Q: What does hybrid DFT (HSE06) give for CsTlIn2I4 (P2/m)?
A: The calculated max. energy gap near E_F is 2.750 eV and the calculated occupied-unoccupied gap is 2.750 eV.

Q: What does DFT-PBEsol give for Mg_{Ti} (site 1 of 2) in C5 Mo1 Si2 Ti2 (P3m1) (1 in 8)?
A: The energy of substitution is 2.2 eV.

Task: estimate the DFT-PBEsol result for Ni6 Rh3 Ta2 V1 (C2/m).
Answer: N(E) within ~0.4 eV of E_F 0.649 states/eV per atom, spin polarisation of the electronic states near the Fermi level 12.02 %, shear modulus (VRH average) 125.9 GPa, E_VRH 324.7 GPa, highest phonon frequency at q = 0 for the cell used in the calculation 266.3 cm^-1 and largest atomic spin magnetic moment 0.290 μ_B

Task: estimate the vdW-DF-cx result for As_{Sn} in H1 K1 Sn1 (P-1) (1 in 12) (remark: doubtful: it includes the strain energy of another functional's geometry).
Answer: energy of substitution 0.3 eV

Q: What does WC give for the (11-20) surface of Sc2SeS (R3m) (9.1 Å film)?
A: The N(E) within ~0.2 eV of E_F is 0.644 states/eV per atom.

Q: What does DFT (LDA) give for a 2D slab of Al1 P1 Se3 (R3) (1 layer) (remark: doubtful)?
A: The ionization energy is 4.9 eV.

Q: What does hybrid DFT (HSE06) give for the (110) surface of Y5NiAu4 (P4/mmm) (5.0 Å film)?
A: The calculated energy band gap is 0.0 eV.

Q: What does DFT (LDA) give for a (10-10)-oriented surface of O4 Si1 Ti1 (P6_3mc) (4.8 Å film)?
A: The ionization energy is 6.7 eV.

Task: estimate the PET-OMat-S+D3(BJ) (machine-learned potential) result for Al1 N7 Sc6 (Immm).
Answer: enthalpy of formation -2.0 eV per atom

Q: What does DFT (r2SCAN) give for a (001)-oriented surface of Ge1 O6 Ti2 (C2/c) (10.1 Å film) (remark: doubtful: it includes the strain energy of another functional's geometry)?
A: The surface formation energy is 1.2 J/m^2.

Q: What does DFT-PBEsol give for Ni_{Ge} in scheelite ZrGeO4 (1 in 4) (remark: doubtful)?
A: The energy of substitution is 5.1 eV.

Task: estimate the SevenNet-0 (machine-learned potential) result for Cu1 Rb5 Sb2 (R-3m).
Answer: average volume per atom 40 Å³/atom

Q: What does DFT (LDA) give for neutral V_{Te} in vacancy-ordered double perovskite Rb2TeI6 (P4/mnc) (36-atom cell, from the pure elements) (remark: doubtful: it includes the strain energy of another functional's geometry)?
A: The E_form is 2.6 eV.

Task: estimate the DFT (r2SCAN) result for Al_{Sn} (site 2 of 2) in Ru4 Sc1 Sn3 (I4/mmm) (1 in 12).
Answer: energy of substitution -1.0 eV

Q: What does hybrid DFT (HSE06) give for In3Sn (Pm-3m) (remark: doubtful)?
A: The N(E) within ~0.2 eV of E_F is 0.358 states/eV per atom and the mean Fermi speed is 12.87 10⁵ m/s.

Task: estimate the TASK result for As2 W1 (C2/m).
Answer: N(E) within ~0.2 eV of E_F 0.331 states/eV per atom

Task: estimate the hybrid DFT (HSE06) result for F4 K1 O2 Os1 Rb1 (Cm) (remark: doubtful: two programs disagree under PBEsol).
Answer: average nearest-neighbour interatomic distance 2.114 Å, lattice parameter a 10.05 Å, cell length b 6.114 Å, c 4.825 Å, mean interatomic distance between potassium and its 12 nearest neighbouring atoms 3.029 Å and mean interatomic distance between rubidium and its 12 nearest neighbouring atoms 3.035 Å

Q: What does hybrid DFT (HSE06) give for a (11-20)-oriented surface of La2 Li1 O6 Ta1 (R-3) (11.3 Å film) (remark: doubtful: the cells may differ in a second way, such as a distortion that only some of them made, so their differences needn't come from the stated change)?
A: The calculated energy band gap is 5.3 eV.

Task: estimate the SOGGA11 result for Pb1 Sn1 Ti6 (Amm2).
Answer: N(E) within ~0.4 eV of E_F 1.216 states/eV per atom

Q: What does hybrid DFT (HSE06) give for a (11-20)-oriented surface of rhombohedral SrUO4 (7.8 Å film)?
A: The calculated minimum direct energy gap is 3.591 eV.

Q: What does DFT (r2SCAN) give for P_{S} (next to 2 Be) in Be1 Hg1 S3 Zn1 (Imm2) (1 in 15)?
A: The net spin magnetic moment per cell is 1 μ_B and the largest atomic spin magnetic moment is 0.224 μ_B.

Task: estimate the mBEEF result for neutral Ni_{i} in Cl6 K1 Ni1 Rh1 (P312) (27-atom cell, from the pure elements) (remark: doubtful: it includes the strain energy of another functional's geometry).
Answer: E_form 2.2 eV

Q: What does optB88-vdW give for a (110)-oriented surface of Au1 Nb3 (P4/mmm) (9.5 Å film) (remark: doubtful: it includes the strain energy of another functional's geometry)?
A: The surface formation energy is 2.1 J/m^2.

Q: What does DFT-PBEsol give for a (100) surface slab of Al1 Ca2 F8 (about 13 Å thick (on the ordered crystal's own axes), with Sr for the outermost Ca)?
A: The N(E) within ~0.2 eV of E_F is 1.005 states/eV per atom.